DFT results

Q: What does OFR2 give for the neutral Ta vacancy (V_Ta) (8-fold site) in W2Ta3 [I4/mmm, no. 139] (25 atoms/cell)?
A: The D(E) averaged from about 0.4 eV below to about 0.4 eV above EF is 0.978 states/eV per atom.

Task: estimate the r²SCAN result for the neutral N vacancy (V_N) (site 2 of 5) in In6N5As [P3m1, no. 156] (36 atoms/cell).
Answer: mean radial displacement of the defect's first coordination shell (positive outward) -0.087 Å and maximum host-atom displacement Δr_max 0.191 Å

Q: What does WC give for D019 Fe3Ge (10-11) (t_film = 12.0 Å)?
A: The magnetic moment per atom is 1.55 Bohr magnetons per atom.

Task: estimate the HSE06+D3(BJ) result for a Ga dopant on a W site (Ga_W) in MoW2NbS8 [Imm2, no. 44] (sublattice concentration 1/4).
Answer: D(E) averaged from about 0.4 eV below to about 0.4 eV above EF 0.313 states/eV per atom

Task: estimate the r²SCAN result for Sn substituting for Bi (site 2 of 3) in AgBi3O4Br2 [Amm2] (1 in 9).
Answer: energy of substitution 0.49 eV

Q: What does r2SCAN+rVV10 give for a Mn dopant on a Sc site (Mn_Sc) in Pt2ScY [Fm-3m, no. 225] (sublattice concentration 1/8)?
A: The D(E) averaged from about 0.4 eV below to about 0.4 eV above EF is 0.515 states/eV per atom, the degree of spin polarisation around EF is -1.62 %, the net μ_spin per cell is 4.807 Bohr magnetons and the maximum site-projected spin moment is 4.545 Bohr magnetons.

Task: estimate the r2SCAN+rVV10 result for HgPt (110) [P4/mmm, no. 123] (t_film = 8.4 Å) (remark: doubtful).
Answer: work function 4.82 eV

Q: What does PET-OMAD-S (machine-learned potential) give for Sn2GeSe3 [P3m1, no. 156]?
A: The minimum optical phonon frequency ω_min at the Γ point (imaginary modes negative) is 20.03 1/cm.

Task: estimate the optB88-vdW result for ordered Sn0.25Ge0.75 [Cm, no. 8].
Answer: D(E) averaged from about 0.4 eV below to about 0.4 eV above EF 0.078 states/eV per atom

Q: What does HSEsol give for the (11-20) surface of Ru2CoCu [P-6m2] (5.2 Å film)?
A: The D(E) averaged from about 0.2 eV below to about 0.2 eV above EF is 0.425 states/eV per atom, the degree of spin polarisation around EF is -11.81 % and the maximum site-projected spin moment is 2.262 Bohr magnetons.

Q: What does PBEsol+DMFT give for MgCoNi2N [P4/mmm]?
A: The largest paramagnetic-state d-shell local moment at long times is 0.842 Bohr magnetons, the largest instantaneous d-shell moment m_inst is 1.529 Bohr magnetons and the mass enhancement m*/m is 2.563.

Q: What does PBEsol give for AgZn3Cu2Y6 [I4mm, no. 107]?
A: The D(E) averaged from about 0.4 eV below to about 0.4 eV above EF is 0.861 states/eV per atom, the Hill-averaged shear modulus GH is 34.30 GPa, the Young's modulus E in the Hill approximation is 88.77 GPa, the ω_max(Γ) of the simulation cell is 174.0 1/cm, the Poisson's ratio from the Hill-averaged bulk and shear moduli is 0.294 and the longitudinal acoustic velocity (polycrystalline average) is 4.344 km s⁻¹.

Task: estimate the r²SCAN result for Co3BSn [Pm-3m].
Answer: V/N 11.2 Å³/atom

Task: estimate the r²SCAN result for Pd substituting for Mn in MnCo2Sn [Fm-3m] (1 in 8).
Answer: energy of substitution 0.73 eV

Q: What does rev-vdW-DF2 give for Ga2BaGe2 [P-3m1, no. 164]?
A: The theoretical band gap is 0.00 eV.

Q: What does r²SCAN give for AlGa3Pt4Ca2 [P-4m2, no. 115]?
A: The D(E) averaged from about 0.4 eV below to about 0.4 eV above EF is 0.396 states/eV per atom.

Task: estimate the HSE06 result for ordered Hf0.2Zr0.8Zn (110) [P4/mmm, no. 123] (t_film = 9.3 Å) (remark: doubtful: it includes the strain energy of another functional's geometry).
Answer: specific surface energy 1.90 J/m²

Q: What does PET-MAD-S 1.6 (machine-learned potential) give for the (100) surface of Ta2Ru5As [Pbam] (10.8 Å film)?
A: The specific surface energy is 2.72 J/m².

Task: estimate the PBEsol result for the neutral Sn vacancy (V_Sn) (site 1 of 2) in Sn2AuSb [R3m, no. 160] (28 atoms/cell).
Answer: D(E) averaged from about 0.4 eV below to about 0.4 eV above EF 0.494 states/eV per atom

Q: What does r2SCAN+D3(BJ) give for the neutral Cu vacancy (V_Cu) in a sheet of AlCuTe2 (36 atoms/cell) (remark: doubtful)?
A: The work function is 4.86 eV.

Task: estimate the r2SCAN+SOC result for the (100) surface of Zr2AuGe2 [P4/mbm] (10.2 Å film).
Answer: work function 3.59 eV

Task: estimate the HSE12s result for Zn2Ag2La (100) [I4/mmm, no. 139] (t_film = 8.5 Å) (remark: doubtful).
Answer: D(E) averaged from about 0.2 eV below to about 0.2 eV above EF 0.510 states/eV per atom

Task: estimate the PBEsol result for TlTaF6 [Fm-3m].
Answer: hole effective mass (harmonic mean over directions) 0.915 m_e, Hill-averaged shear modulus GH 4.12 GPa, Young's modulus E in the Hill approximation 11.30 GPa, elastic modulus C11 34.03 GPa and elastic modulus C12 4.89 GPa

Q: What does r²SCAN give for Ir2MoTi3 (100) [Cmmm, no. 65] (t_film = 4.4 Å)?
A: The avg. NN distance rNN is 2.590 Å, the slab thickness between the outermost nuclei is 2.458 Å and the smallest interatomic separation is 2.554 Å.